DFT results

crystal; symmetry; case; functional; remark; result
SiO2 on Si0.75Ge0.25(001) strained to Si; -; Si dangling bond (backed by two Si and one Ge, a model of the Pb1 centre) near the interface, 1.0 Å into the Si0.75Ge0.25 from interface 1, total charge 0, reaction: Si-H + H2O → Si-OH + H2; DFT-HSE06; "one path at one site in one model; the products have a lower arrangement; not checked against measurements"; EFS relative to isolated neutral passivated site + H2O(g) 0.67 eV
amorphous indium zinc oxide with an atomic In:Zn ratio of 1:3; -; "O atom (bonded to 1 In and 3 Zn; 3.78 Å from the defect) at interstitial H (charge +1; as a hydroxyl; nearest metals Zn at 2.3 Å, In at 2.7 Å, Zn at 2.7 Å, Zn at 2.8 Å and In at 2.8 Å)"; HSE06 on r²SCAN geometries; "such values missed their lab check; a learned potential made the glass"; ¹⁷O quadrupolar coupling constant C_Q -1.52 MHz
moly disilicide (MoSi2); I4/mmm, no. 139; interstitial gold atom; PBEsol on r²SCAN geometries; "not checked against measurements; may not be converged with the cell's size"; Au defect formation energy (reference: elemental bulk Au) 5.77 eV
the gas-phase reaction [InH2(vinyl)]2 → 2 InH2(vinyl); -; -; a collision-limit estimate on r²SCAN-D4//PBE0-D3(BJ); not checked against measurements; "log10 of an upper bound on the high-pressure rate constant in s⁻¹ at 200 °C 8.7; log10 of an upper bound on the high-pressure rate constant in s⁻¹ at 300 °C 10.6; log10 of an upper bound on the high-pressure rate constant in s⁻¹ at 400 °C 11.9"
atomic H adsorbed on Al-terminated θ-CuAl2(001) precovered with 4.1 CH3 per nm²; -; slab area 1.46 × 10⁻¹⁴ cm² per cell; r²SCAN+rVV10//rev-vdW-DF2; "the same calculation in rev-vdW-DF2 missed its lab check on clean surfaces; the surface itself rearranges"; "ΔE_form, H2(g) reference -0.32 eV; change in adsorbate binding energy from the clean surface (positive = weakened, negative = strengthened) -0.25 eV"
bcc W(001)/C/bcc W(001) junction with 8.3 C atoms per nm²; -; written bottom/top, parallel close-packed rows; PBEsol + spin-orbit coupling + Landauer transport; "the same calculation in r2SCAN missed its lab check on sharp joins of pure metals; an idealized interface"; "area-specific resistance 1.62 fΩ m²; mean electron reflection probability 57.1 %; Landauer conductance per unit cross-sectional area 0.3519 ×10¹⁵ S/m²"
gas-phase reaction HfCl4(SMe2) → HfCl4 + Me2S; -; -; ωB97M-V//PBE0-D3(BJ); not checked against measurements; "bond dissociation enthalpy (BDE) at 298 K 74.9 kJ/mol; reaction Gibbs free energy at 298 K and 1 bar 29 kJ/mol; reaction Gibbs free energy at 500 K and 1 bar -3 kJ/mol; reaction Gibbs free energy at 700 K and 1 bar -34 kJ/mol"
SiH4 on an AlN(0001) slab with 75% as many F as top Al atoms; -; undissociated, 1.00 molecules/nm²; r²SCAN+rVV10; "not checked against measurements; the slab has an unscreened polarization field; a bond of the surface opens"; Ead (negative values indicate attraction to the surface) -0.84 eV
wurtzite-type AlN substituted with zinc on 6.25% of the cation sites and compensating nitrogen vacancies on 2.08% of the nitrogen sites; -; σ = 0, single SQS configuration, Al45Zn3N47; DFT (LDA); the same calculation in r2SCAN+rVV10 missed its lab check; electromechanical coupling factor kt² 8.8 %
aqueous reaction SiH3-OH + H3PO4 (Si-O bond cleavage); -; explicit solvation by 3 further H2O, 1 mol dm⁻³ etchant, by an associative mechanism; B3LYP-D4/C-PCM; this method missed its lab check; Gibbs free energy at 25 °C of the upper point relative to the lower point (points taken from the ωB97M-V barrier) 65.6 kJ/mol
a Ga dangling bond (backed by three N) near the interface of SiO2 on the polar faces of GaN; -; 0.7 Å into the GaN from interface 1, the Ga face, (0001), of GaN against SiO2, total charge 0, reaction: Ga• + H2 → Ga-H + H; RPBE + transition-state theory with a kT/h prefactor; "one path at one site in one model; the released atom ends up bonded, not free; the reactants have a lower arrangement; not checked against measurements"; "log₁₀ of the forward reaction rate (s⁻¹) including zero-point energy at 125 °C 4.5; log₁₀ of the forward reaction rate (s⁻¹) including zero-point energy at 400 °C 8.2"
magnesium monoxide (MgO); -; arsenic at the oxygen position, Δμi = 0 for all elements, relative to the elemental phases; DFT-HSE06; not checked against measurements; "defect formation energy E^f for a mid-gap Fermi level 11.23 eV; favored charge state for the Fermi level at the gap center 0.00 e; defect formation energy of the +4 charge state for EF at the valence band edge 4.10 eV; defect formation energy of the +3 charge state for EF at the valence band edge 5.06 eV; defect formation energy of the +1 charge state for EF at the valence band edge 8.79 eV; defect formation energy of the 0 charge state for EF at the valence band edge 11.23 eV"
M-phase (P21/c) HfO2 (001) film with 6 layers of metal ions and vacuum on both sides; -; added O coverage of 2 per 26 Å² on each face, bound as peroxide; PBEsol on r²SCAN+rVV10 geometries; not checked against measurements; "specific surface energy (mean of both faces, relative to the crystal and free O2 at 0 K) 1.9 J/m^2; energy with respect to the bulk monoclinic (P21/c) phase and isolated O2 at 0 K 525.3 meV per cation; oxygen adsorption energy E_ads per adatom in the peroxo configuration, with respect to the clean film and O2 (exothermic if negative) 0.178 eV; magnitude of the vacuum-level offset between the two faces 0.00 eV"
an isolated pair of neutral Be and Cd atoms; -; lowest electronic state found, classical scattering by the repulsive part of the potential, by centre-of-mass energy; scalar-relativistic PBE0; not checked against measurements; "diffusion cross-section Q⁽¹⁾ at E = 100 eV 2.37 Å²; diffusion cross-section Q⁽¹⁾ at E = 300 eV 1.30 Å²; diffusion cross-section Q⁽¹⁾ at E = 1000 eV 0.566 Å²; diffusion cross-section Q⁽¹⁾ at E = 3000 eV 0.237 Å²"
a-InGaZnO4; -; "Ga atom (bonded to 5 O; 3.98 Å from the defect) at an O vacancy (charge 0; the missing O was bonded to 1 In, 1 Ga and 1 Zn; nearest metals In at 1.8 Å, Zn at 1.9 Å, Ga at 2.3 Å, In at 2.9 Å and In at 3.5 Å)"; LAK on r²SCAN geometries; "such values missed their lab check; a learned potential made the glass"; ⁷¹Ga quadrupolar coupling constant C_Q -25.9 MHz
the gas-phase dissociative electron attachment e⁻ + Mg(OAc)2 → Mg(OAc)⁻ + OAc; -; -; r²SCAN-D4//ωB97X-D3(BJ); not checked against measurements; thermodynamic threshold energy at 0 K 4.38 eV
beta-gallium sesquioxide; -; pair made of carbon at the oxygen position and an oxygen vacancy defect, charge -2, on the O site with 3 Ga at 1.84 to 1.94 Å and the O site with 4 Ga at 1.87 to 2.07 Å, atom: C with 4 Ga at 1.87 to 1.96 Å, part of the defect; r²SCAN ΔSCF; "such values missed their lab check; less sure, as charge may have moved towards the hole"; "C 1s core-level shift with respect to the carbon interstitial in the +4 charge state -11.65 eV; final-state screening term in ΔEB(C 1s) relative to C_i(q = +4) -1.34 eV"
(0 1 -1)/(-5 8 -3) asymmetric tilt grain boundary with a 38.2° misorientation about [111] in fcc Cu; -; -; PBEsol + Landauer transport; the same calculation in r2SCAN missed its lab check; "area-specific resistance 0.187 fΩ m²; average electron reflection coefficient, incident from the (0 1 -1) grain 19.1 %; average electron reflection coefficient, incident from the (-5 8 -3) grain 16.5 %; Landauer conductance per unit cross-sectional area 0.9507 ×10¹⁵ S/m²"
aqueous-phase Si–N bond breaking by HCl in silicon nitride modeled by the Si(NH2)2(OH)-NHSiH3 cluster; -; extra explicit H2O: 3, etchant: 1 mol/L, preassociated, mechanism: associative; LC-ωPBE-D3(BJ)/SMD//B3LYP-D4; this method missed its lab check; "Gibbs free energy of association of the separated reactants into the reactant complex at 25 °C -34.8 kJ/mol; Gibbs energy change at 25 °C on going from the separated reactants to transition state 1 (Si-O formation accompanied by 3 H transfers) 20.2 kJ/mol; ΔG of the first intermediate (adduct) vs. separated reactants at 25 °C -86.9 kJ/mol; relative Gibbs energy of TS2 (3 H transfers, 25 °C, separated reactants = 0) 1.4 kJ/mol; G(INT2, adduct) − G(separated reactants) at 25 °C -55.8 kJ/mol; Gibbs free energy of TS3 (Si-Cl bond formation) relative to the separated reactants at 25 °C 17.0 kJ/mol"
titanium(III) nitride (TiN); -; platinum at the titanium position; DFT-PBEsol; not checked against measurements; "P_min, lowest principal value of the elastic dipole tensor Pij (P > 0 for expansion) 10.2 eV; P2, elastic dipole tensor eigenvalue with P1 ≤ P2 ≤ P3 (positive for expansion) 10.2 eV; highest principal component of the elastic dipole tensor, P_max (positive for expansion of the host) 15.3 eV"
neutral He atom interacting with a neutral Sb atom in vacuum; -; lowest state found, head-on (180° c.m. scattering), c.m. energies; scalar-relativistic ωB97M-V; not checked against measurements; "r_min(E = 1 eV) 2.131 angstrom; r_min(E = 3 eV) 1.574 angstrom; r_min(E = 10 eV) 1.206 angstrom; r_min(E = 30 eV) 0.947 angstrom; r_min(E = 100 eV) 0.681 angstrom; r_min(E = 300 eV) 0.4611 angstrom"
Si_Ga with added H near the a-SiO2/a-InGaZnO4 interface; -; a-InGaZnO4 side of interface 1, d = 2.5 Å; DFT-r2SCAN; "one site in one model; not checked against measurements"; "E_bind (> 0 if bound) relative to interstitial H 6.0 Å into amorphous InGaZnO4, EF at VBM (a-InGaZnO4) -0.34 eV; H binding energy relative to interstitial H 6.0 Å into a-InGaZnO4, positive if bound, EF at midgap of a-InGaZnO4 -0.34 eV; Eb (positive if bound) vs. interstitial H 6.0 Å into amorphous InGaZnO4, EF at the conduction band minimum of amorphous InGaZnO4 -0.34 eV"
amorphous SiO2 with a surface Si-CH3 density of 4.1 nm⁻²; -; etch step (*O)3Si(CH3) + HF(g) + H2O(g) → (*O)2SiF(CH3) + *OH + H2O(g) (HF breaking the Si-O back bond, with H2O as the proton's relay), Si site with initial Si-O bond lengths of 1.62, 1.64 and 1.67 Å and Si-C of 1.85 Å, cleavage of the 1.62 Å bond, 1.45 nm² surface cell; HSE06-D3(BJ)//r²SCAN+rVV10 with a CCSD(T) cluster correction; "not checked against measurements; may include the release of crowding strain; one patch of a glass that a learned potential made; one site of one small amorphous model"; "E_rxn (non-interacting products minus non-interacting reactants) -0.07 eV; reaction energy from separated reactants to adsorbed products -0.54 eV"
2×1-reconstructed clean Si(001); -; "reaction PH3(g) → PH2* + H* (dissociative adsorption; PH2 goes to the Si atom and H to the Sn atom) at the two atoms of one dimer (bare Si and bare Sn), slab model with a 2.36 nm² lateral cell"; r²SCAN+rVV10; not checked against measurements; "binding energy before reaction (negative if bound) -1.43 eV; energy of the product relative to the separated reactants -1.58 eV; energy of the product at the best site found, relative to the separated reactants -1.70 eV"
amorphous gallium zinc oxide with an atomic Ga:Zn ratio of 1:1; -; "Ga atom (neighbours O at 1.83, 1.83, 1.85 and 1.85 Å; nearest metal Ga at 3.04 Å; 4.7 Å from the defect) at an O vacancy holding one H (charge 0; as H on metal; the missing O was bonded to 2 Ga and 1 Zn; nearest metals Ga at 1.6 Å, Ga at 2.0 Å, Zn at 2.2 Å, Ga at 3.3 Å and Ga at 3.5 Å)"; HSE06 on r²SCAN geometries; "not checked against measurements; a learned potential made the glass; it may ionize in a larger cell; this method's Ga and In couplings were 30 to 70% too small in two measured radicals; the isotropic part lacks core polarization; this form is never the stable one in HSE06"; "isotropic hyperfine coupling a_iso of gallium-69 78.0 MHz; ⁶⁹Ga hyperfine tensor eigenvalue closest to zero 76.0 MHz; intermediate-magnitude principal value of the ⁶⁹Ga hyperfine tensor 76.0 MHz; largest-magnitude ⁶⁹Ga A-tensor principal component 82.0 MHz"
wurtzite Al0.67Sc0.33N with Lu on 4.17% of the cation sites; -; stress-free, one quasi-random Al30Sc16Lu2N48 cell; r²SCAN+rVV10; -; open-circuit LA velocity along c, vL^D 8.20 km/s
outward diffusion of H at the Ni/Si-terminated NiSi(111) surface; -; axes b < a < c, 1.3 H atoms/nm², from its most stable site up to 2.15 Å deep to that on the surface; rev-vdW-DF2; "not checked against measurements; a lower route may have been missed"; "overall barrier height excluding zero-point energy 0.01 eV; ZPE correction to the activation energy -0.03 eV; frequency factor at 300 °C 9.7e+12 s⁻¹"
gaseous Au(N2); -; name: (dinitrogen)gold; PBE0-D3(BJ)//ωB97X-D3(BJ); not checked against measurements; "vertical ionization potential 9.13 eV; adiabatic IP (cation undergoes rearrangement) 8.12 eV; electron affinity at the fixed neutral geometry 2.06 eV; adiabatic electron affinity 2.08 eV; anion VDE 2.09 eV"
orthorhombic YF3; Pnma; Ge on Y's site; DFT-HSE06; this method missed its lab check; max. stable charge state q 1 e
gas-phase ion-pair formation e⁻ + WO2(OEt)2 → WO2(OEt)⁻ + OEt⁺ (rearranged) + e⁻; -; -; PBE0-D3(BJ)//ωB97X-D3(BJ); not checked against measurements; thermodynamic threshold energy at 0 K 8.98 eV
gas-phase reaction ZnMeF → ZnF + Me; -; -; PBE0-D3(BJ); -; "Zn-C bond length to the leaving ligand in the reactant 1.899 angstrom; total Wiberg-Mayer bond order to the leaving ligand 0.71; inverse compliance constant of the breaking bond 249 N/m; net charge on the dissociating ligand in the undissociated reactant from Bader analysis -0.30 e; electronic dissociation energy to unrelaxed fragments 356 kJ/mol"
amorphous In-Ga oxide (In:Ga = 3:1); -; "H atom (neighbours In at 1.83 Å (which has 5 O), In at 1.98 Å (4 O); nearest O at 2.32 and 2.54 Å) at an O vacancy holding two H (charge 0; as two H on metals; the missing O was bonded to 3 In; nearest metals In at 1.9 Å, In at 2.1 Å, In at 2.1 Å, In at 3.7 Å and In at 3.7 Å)"; DFT-r2SCAN; "such values missed their lab check, which had only other elements; a learned potential made the glass"; "²H quadrupole coupling constant C_Q 0.042 MHz; electric field gradient asymmetry parameter 0.51"